Simulation summary

At the LC-ωPBE-D3(BJ)/SMD//B3LYP-D4 level, the aqueous cleavage of the Hf-O bond of Hf(OH)3-OZr(OH)3 (a cluster model of doped or mixed HfO2) by acid hydrolysis with H3O⁺ (3 further explicit waters, etchant at 1 mol/L, hydrolysis) (remark: this method missed its lab check; the change with temperature is unreliable; the metal has fewer neighbors than in many solids, so may react far more easily than its film; the metal may hold too few waters; ωB97M-V's barriers on metals are below measured ones; forms with a further bridge, which can be much lower, were left out) shows a log10 of the reaction rate per bond in 1/s from the Eyring equation at 80 °C with 1 M etchant of 3.8 and a log10 of the reaction rate per bond in 1/s from the Eyring equation at 160 °C with 1 M etchant of 5.4.
At the optB88-vdW//r²SCAN+rVV10 level, the reaction Ge-H* + BCl3 → Ge-Cl* + BHCl2 on Ge(100)-(2×1):H with one H per dimer atom (slab cell with a surface area of 1.28 nm²) (remark: not checked against measurements) shows a final-state energy with products adsorbed, relative to reactants at infinite separation of -0.49 eV, an energy of the separated products relative to the separated reactants of -0.17 eV and an energy of desorption of the volatile product of 0.31 eV.